Formula & Symmetry & System & Method & Remark & Result \\
\hline
AlCl3 adsorbed on the clean RuO2(110) surface & - & coverage 0.85 per nm², intact & rev-vdW-DF2 & the same calculation in r2SCAN+rVV10 missed its lab check & energy of adsorption from half an isolated Al$_2$Cl$_6$ molecule -2.34 eV \\
gas-phase DEA reaction RuI$_4$ + e⁻ → RuI$_3$ + I⁻ & - & - & B2GP-PLYP-D3(BJ)//ωB97X-D3(BJ) & not checked against measurements; the double hybrid and the other functionals disagree & minimum energy thermochemically required for the reaction at 0 K -0.51 eV \\
Pca2₁ Hf$_{0.5}$Zr$_{0.5}$O$_2$ & - & (011) film at 0% biaxial strain, one quasi-random Hf16Zr16O64 cell, single domain, axis 1 the long one and 3 along the polarization as counted from fluorite & DFT (LDA) & not checked against measurements & e$_{33}$ -1.61 C/m²; e$_{31}$ -1.24 C/m²; e$_{32}$ -1.52 C/m²; e$_{15}$ -0.17 C/m²; e$_{24}$ 0.74 C/m² \\
gaseous Mo(C4H6)(CO) & - & name: (butadiene)(carbonyl)molybdenum & binary-encounter-Bethe (BEB) theory on Hartree-Fock orbitals with an ωB97M-V threshold & not checked against measurements; Hartree-Fock's electronic state may differ from DFT's & σ$_{max}$ (total electron-impact ionization) 19.6 Å²; electron energy at the peak of the ionisation cross section 71 eV \\
N substituting for O in a TiN(001)/monoclinic HfO$_2$(010)/TiN(001) stack carrying 7.5 extra O atoms per nm² & - & 1.5 Å from the electrode's outer plane at interface 1, at a site bonded to 1 Hf + 1 Ti, 9.4×10¹³ per cm² & DFT (r2SCAN) & one site in one model; includes a wider rearrangement of the stack; not checked against measurements & E$_{form}$ (E$_F$ = electrode Fermi level, μ referenced to molecular N$_2$ and O$_2$) 3.58 eV \\
aqueous ligand substitution [RuO(HO$_2$)(O$_2$)(OH)(H$_2$O)] + H$_2$O$_2$ → [RuO(HO$_2$)$_2$(O$_2$)(H$_2$O)] + H$_2$O & - & ligand, in any protonation state: peroxide & ωB97M-V/SMD//B3LYP-D4 with no outer waters & not checked against measurements, and ωB97M-V/SMD's mean absolute error on binding constants is 8.1 log units; a ligand is largely a radical, so the oxidation state is only formal & logarithm of the equilibrium constant (log_10 K) at 25 °C 0.7; standard Gibbs energy of reaction (Δ$_r$G°) at 25 °C -4.2 kJ mol⁻¹ \\
free pair of neutral sodium and germanium atoms & - & lowest electronic state found, relative to the separate atoms & scalar-relativistic r2SCAN & not checked against measurements & potential energy of interaction with the atoms 1 Å apart 56.35 eV; potential energy of interaction with the atoms 1.1 Å apart 36.28 eV; potential energy of interaction with the atoms 1.2 Å apart 24.20 eV; potential energy of interaction with the atoms 1.3 Å apart 16.60 eV; potential energy of interaction with the atoms 1.4 Å apart 11.57 eV; potential energy of interaction with the atoms 1.5 Å apart 8.077 eV \\
o-HfO$_2$ & Pca2$_1$ & W interstitial & DD-RSH-CAM & - & shortest W–O separation, defect charge +6 1.81 angstrom; shortest W–O separation, defect charge +5 1.84 angstrom; shortest W–O separation, defect charge +4 1.93 angstrom; shortest W–O separation, defect charge +3 2.01 angstrom; shortest W–O separation, defect charge +2 2.03 angstrom; shortest W–O separation, defect charge +1 2.08 angstrom \\
amorphous InGaZnO_x (In/Ga/Zn molar ratio 10/1/1) & - & O atom (bonded to 3 In; 3.03 Å from the defect) at interstitial H (charge -1; as H on metal; nearest metals In at 1.8 Å, In at 2.1 Å, Ga at 2.9 Å, In at 3.6 Å and In at 3.7 Å) & LAK on r2SCAN geometries & such values missed their lab check; a learned potential made the glass; usually not the lowest form at this charge & ¹⁷O C_Q 3.53 MHz \\
bare TiN(100) slab & - & tricarbonyl(1,3-cyclohexadiene)ruthenium adsorbed on a full inhibitor layer of butanal (bound by butanal → C4H7O* + ½ H2; 5.6 per nm²), less one molecule per cell,, 1.78 nm² cell & optB88-vdW//r2SCAN+rVV10 & not checked against measurements; its electronic state is in doubt & adsorption energy for molecular (undissociated) adsorption, negative if favourable -0.76 eV \\
InGaZnO$_4$ in the amorphous state & - & O atom (neighbours Ga at 1.84 Å (which has 5 O), Zn at 2.05 Å (6 O), In at 2.09 Å (5 O)), defect-free, quenched sample 2, 1 eV broadening, energy scale calibrated to ZnO's measured peak & r2SCAN with half a core hole & not checked against measurements; a learned potential made the glass & O K-edge absorption cross section at the 1st of 3 peaks 1.18 Mb; O K-edge absorption cross section at the 2nd of 3 peaks 0.77 Mb; absolute height of the 3rd of 3 oxygen K-edge absorption peaks 0.59 Mb \\
MoO$_2$Cl$_2$ adsorbed on Mo(110) already carrying 5.3 Cl adatoms per square nanometre & - & 1.12 nm² cell & RPBE//rev-vdW-DF2 & the same calculation in rev-vdW-DF2 missed its lab check on clean surfaces; the layer rearranges into a higher form than its reference, and a lower one may exist; an adsorbed state may be short-lived; it may split as it lands & adsorption energy (negative values indicate binding) -1.36 eV; adsorption energy difference from the bare surface (positive if weaker) 1.52 eV \\